{"compound": "Ta5B2P(001)", "space_group": "I4/mcm, tetragonal", "system": "P-terminated, with 2 Ta beneath", "method": "r²SCAN", "work function [eV]": 4.47}
{"compound": "B19 MoRh(101)", "system": "Mo-terminated, with Rh beneath", "method": "r²SCAN", "work function [eV]": 4.42}
{"compound": "AgGe2As3(110)", "space_group": "Cc, monoclinic", "system": "As-terminated, with Ag and As beneath", "method": "r²SCAN", "work function [eV]": 4.83}
{"compound": "MnFeCo6(011)", "space_group": "Amm2, orthorhombic", "system": "terminated by 2 Co, with 2 Co and FeCo beneath", "method": "r²SCAN", "work function [eV]": 4.36}
{"compound": "Ti2MnGa", "space_group": "P4/mmm", "system": "(101) surface, ending in Ti over Ga", "method": "r²SCAN", "work function [eV]": 3.92}
{"compound": "CuGe2As3(101)", "space_group": "Imm2, orthorhombic", "system": "CuGe2-terminated, with 2 As beneath", "method": "r²SCAN", "work function [eV]": 4.93}
{"compound": "B2 PdAl(111)", "system": "Al-terminated, with Pd beneath", "method": "r²SCAN", "work function [eV]": 4.49}
{"compound": "Cu13Ge3MoS16(111)", "space_group": "P-43n, cubic", "system": "terminated by 10 S (out of 16 S), with Cu10Ge3 (out of Cu13Ge3) and Mo beneath", "method": "r²SCAN", "work function [eV]": 5.70}